DFT results

[r²SCAN+rVV10] freestanding (100)-oriented Hf0.5Zr0.5O2 thin film 4 cation layers thick, cut from the ferroelectric orthorhombic Pca2_1 phase, c-axis polarization, alternating hafnium and zirconium planes, H2O uptake of 2 per 26 Å² per side (remark: not checked against measurements): tensile (+) or compressive (−) surface stress along the cell's 5.04 Å axis = -0.09 N/m, surface stress perpendicular to the 5.04 Å cell edge (tensile positive) = -1.40 N/m, magnitude of the shear component of the surface stress along the 5.04 Å axis = 0.40 N/m
[r²SCAN+rVV10] antipolar o-HfO2 (100) film (Pbca, freestanding, 3 cation layers thick), orientation given in the axes of a 10.0 × 5.2 × 5.0 Å cell, both faces clean (remark: not checked against measurements; it may have no barrier to the lower form; only metastable): tensile (+) or compressive (−) surface stress along the cell's 5.04 Å axis = -0.76 N/m, surface stress perpendicular to the 5.04 Å cell edge (tensile positive) = -1.06 N/m, magnitude of the shear component of the surface stress along the 5.04 Å axis = 0.43 N/m